Simulation summary

Crystal	Case	Functional	Remark	Result
amorphous In-Ga-Zn oxide (In:Ga:Zn = 5:1:6)	O atom (bonded to 2 In and 2 Zn; 3.10 Å from the defect) at an O vacancy holding one H (charge +1; as H on metal; the missing O was bonded to 2 In and 2 Zn; nearest metals Zn at 2.0 Å, In at 2.1 Å, In at 2.1 Å, Ga at 3.7 Å and Ga at 3.7 Å)	LAK on r²SCAN geometries	such values missed their lab check; a learned potential made the glass; includes a lasting rearrangement of the glass	quadrupole coupling C_Q of ¹⁷O 1.96 MHz
non-crystalline Ga-Zn oxide of metal composition Ga:Zn = 1:1	O atom (bonded to 2 Ga and 2 Zn at 1.91 to 2.13 Å), defect-free quenched configuration #8	HSE06 on r²SCAN geometries	such values missed their lab check; a learned potential made the glass	quadrupole coupling C_Q of ¹⁷O -3.56 MHz
wurtzite aluminum nitride	N–Zr defect pair (N_i–Zr_Al), +1 charge state, S = 1/2, symmetry close to C1	DD-PBE0 on HSE06 geometries	-	net spin on all the Al atoms 0.07 electrons; net spin on all the N atoms 0.95 electrons; net spin on all the Zr atoms -0.01 electrons
CH3CH2CH adsorbed on the Rh(100) surface	-	r²SCAN+rVV10//rev-vdW-DF2	the same calculation in rev-vdW-DF2 missed its lab check	formation energy (against CH4(g) and H2(g)) 1.57 eV